{"compound": "C replacing O in the TiN(001)/m-HfO2(010)/TiN(001) stack with 7.5 additional O per square nanometre", "system": "d = 1.0 Å from the electrode's outermost plane, interface 1, 1 Hf + 1 Ti coordination, 9.4×10¹³ cm^-2", "method": "HSE06", "remark": "one site in one model; the defect moves or rebonds away from this site; not checked against measurements", "formation energy at the electrode Fermi level, referenced to graphite and molecular O2 [eV]": 5.44}
{"compound": "Cu at the Σ7 (21-30) symmetric tilt boundary about [0001] in hcp Ru", "system": "substitutional at Ru site, 1.64 solute atoms/nm²", "method": "LAK + Landauer transport", "remark": "the same calculation in r2SCAN missed its lab check on pure metals' clean boundaries; may not be converged", "solute contribution to the specific grain boundary resistance [fΩ m²]": 0.042, "specific resistance (resistance × area) [fΩ m²]": 0.620, "average electron reflection coefficient [%]": 47.7, "Landauer conductance per unit area [×10¹⁵ S/m²]": 0.7687}
{"compound": "OH-terminated amorphous SiO2 (4.1 OH nm⁻²)", "system": "reaction O-H* + Ti(NMe2)4 → O-Ti(NMe2)3* + HNMe2 (Ti(NMe2)4 = tetrakis(dimethylamido)titanium) at a full inhibitor layer of bis(dimethylamino)dimethylsilane (bound by SiMe2(NMe2)2 + H* → SiC4H12N* + C2H7N; 2.1 per nm²), less one molecule per cell,, supercell area 1.45 nm², p_gas = 10 Pa", "method": "transition-state theory on optB88-vdW//r2SCAN+rVV10", "remark": "not checked against measurements; one patch of a glass that a learned potential made; the reference layer relaxed to a lower form; the slab has a lower form; with estimated vibrations", "log10 of the net rate per site in s⁻¹ at 150 °C, ignoring competing reactions": 4.2, "log10 of the net rate per site in s⁻¹ at 250 °C, ignoring competing reactions": 4.2, "log10 of the net rate per site in s⁻¹ at 350 °C, ignoring competing reactions": 4.0}
{"compound": "the gas-phase reaction BMe2(vinyl) → BHMe2 + C2H2", "method": "r2SCAN-D4//PBE0-D3(BJ)", "remark": "not checked against measurements", "reaction enthalpy at 298 K [kJ mol⁻¹]": 210.6}
{"compound": "gas-phase reaction between OsO4 and BH3 yielding the addition product OsH(O)3(BH2O)", "method": "PW6B95-D3(BJ)//ωB97X-D3(BJ)", "remark": "not checked against measurements", "enthalpy of reaction at 298 K [kJ mol⁻¹]": -75.9}
{"compound": "glassy InGaZnO4", "system": "O atom (bonded to 1 Ga and 2 Zn; 3.30 Å from the defect) at an O vacancy (charge +2; the missing O was bonded to 1 In and 2 Ga; nearest metals In at 2.1 Å, Ga at 2.6 Å, Ga at 2.7 Å, Ga at 2.8 Å and Zn at 3.0 Å)", "method": "LAK on r2SCAN geometries", "remark": "such values missed their lab check; a learned potential made the glass; includes a lasting rearrangement of the glass", "¹⁷O C_Q [MHz]": 4.52}
{"compound": "3C-SiC", "space_group": "F-43m, cubic", "system": "oxygen-on-carbon substitution (O_{C}), 3C polytype, charge +1, spin 1/2, about Td symmetry, nucleus: C with 4 Si at 1.88 to 1.89 Å, 3.59 Å from the atom with the most spin, mean of 6 alike", "method": "r2SCAN on HSE06 geometries", "remark": "the cell is far too small for this state; in a test radical the isotropic part was over 25% off the all-electron value", "¹³C isotropic hyperfine parameter a_iso [MHz]": 16.9, "b(¹³C) (where A∥ = a + 2b) [MHz]": -0.03}
{"compound": "Cl-for-Al substitution at the Σ5 (210)[001] symmetric tilt grain boundary in NiAl of CsCl type", "system": "areal solute density 1/0.73 nm⁻²", "method": "PBEsol", "remark": "not checked against measurements; a lower, rearranged form isn't counted", "effect of solute on work of separation, per solute atom, Rice-Wang (positive = cohesion-enhancing, negative = embrittling), without solute rearrangement to other surface sites [eV]": -2.84}
{"compound": "the aqueous cleavage of the Ge-Si bond of GeH2(SiH3)-SiH3 (a cluster model of SiGe) by HF with acetic acid", "system": "3 further explicit waters, etchant at 1 mol/L, its parts already together, direct path with no adduct", "method": "ωB97M-V/SMD//B3LYP-D4", "remark": "this method missed its lab check; ωB97M-V's barriers for Ge and SiGe are far above those from measured etch rates", "gas-phase electronic term ΔE‡_gas of the Gibbs energy of activation at 25 °C [kJ mol⁻¹]": 158.5, "implicit solvation contribution to the free energy barrier at 25 °C [kJ mol⁻¹]": -33.7, "zero-point vibrational energy (ZPVE) contribution to the Gibbs energy of activation at 25 °C [kJ mol⁻¹]": -8.0, "thermal contribution to the activation enthalpy (excluding zero-point energy) at 25 °C [kJ mol⁻¹]": 3.9, "entropic contribution (−TΔS‡) to the Gibbs free energy of activation at 25 °C [kJ mol⁻¹]": 46.5}
{"compound": "a free-standing (100) film of 6 cation layers cut from monoclinic (P21/c) HfO2", "system": "with 2 NH3 taken up on each face per 27 Å² cell", "method": "HSE06 on r2SCAN+rVV10 geometries", "remark": "not checked against measurements; sensitive to the arrangement of H; the k-mesh can miss a band edge", "electron affinity from the bulk CBM, averaged over both surfaces [eV]": -0.56}
{"compound": "sinoite (Si2N2O)", "system": "antisite nitrogen on the oxygen sublattice (N_{O}), charge +1, spin 1, about Cs symmetry, nucleus: Si with 1 O at 1.62 Å and 3 N at 1.71 to 1.74 Å, 3.57 Å from the atom with the most spin, mean of 2 alike", "method": "PBEsol on HSE06 geometries", "remark": "HSE06, which gave the structure, may spread the hole too far", "spin-up minus spin-down electron count in the atom's Voronoi cell [electrons]": 0.001}
{"compound": "Si(100)-(2×1), with one OH and one H on each dimer, and every OH on the same side of the row, then modified (OH replaced by Cl: 1.7 per nm²)", "system": "recoil ejection of Cl from the surface, kick along the outward normal to the Cl atom, which has 1 Cl-Si bond to the surface and lies 0.10 Å below the highest atom, 1.18 nm² cell at 0 K, one trajectory after a recoil of 5.115 eV", "method": "r2SCAN molecular dynamics", "kinetic energy of Cl along the surface normal at t = 10.3 fs [eV]": 4.24, "kinetic energy of Cl along the surface normal at t = 22.3 fs [eV]": 3.02, "kinetic energy of Cl along the surface normal at t = 34.3 fs [eV]": 2.17, "kinetic energy of Cl along the surface normal at t = 50.8 fs [eV]": 1.41, "kinetic energy of Cl along the surface normal at t = 70.3 fs [eV]": 1.02}
{"compound": "HF on W(110) precovered with 0.5 ML O in threefold hollow sites, (2×1) cell", "system": "undissociated, 0.88 molecules/nm²", "method": "vdW-DF2", "remark": "not checked against measurements", "E_ads (negative for stable adsorption) [eV]": -0.31}
{"compound": "Al-terminated θ-CuAl2(001) with a flat, clean surface", "system": "surface cell area 144 Å²", "method": "LAK + Boltzmann transport", "remark": "the same calculation in r2SCAN missed its lab check on pure metals", "1 - p (0 for a specular surface)": 0.180, "(ρ − ρ_bulk)·d per surface of a thick film [μΩ cm nm]": 3.64, "diffuse fraction (1 − p) for the unrelaxed atomic positions, 0 for mirror-like reflection": 0.177, "(ρ − ρ_bulk)·d per surface of a thick film in the fully diffuse limit [μΩ cm nm]": 20.23}
{"compound": "zincblende GaAs", "space_group": "F-43m, cubic", "system": "sodium-on-gallium substitution (Na_{Ga}), charge -2, atom: Ga with 4 As at 2.39 to 2.48 Å, 4.0 Å from the defect", "method": "PBEsol ΔSCF on r2SCAN geometries", "remark": "such values missed their lab check, which had only other elements; one k-point can split like atoms by about 0.3 eV", "Ga 2p BE shift vs. pristine crystal [eV]": -0.51}
{"compound": "bare TiN(100)", "system": "reaction [C8H10N]* + Ru(EtCp)2 → EtCp* + [C8H10N]Ru(EtCp)* (Ru(EtCp)2 = bis(ethylcyclopentadienyl)ruthenium) at a full inhibitor layer of N,N-dimethylaniline (bound by PhNMe2 → C8H10N* + ½ H2; 2.2 per nm²), 1.78 nm² cell", "method": "rev-vdW-DF2//r2SCAN+rVV10", "remark": "not checked against measurements; from a constrained structure, not a true saddle; its electronic state is in doubt", "activation energy from the adsorbed state [eV]": 7.02}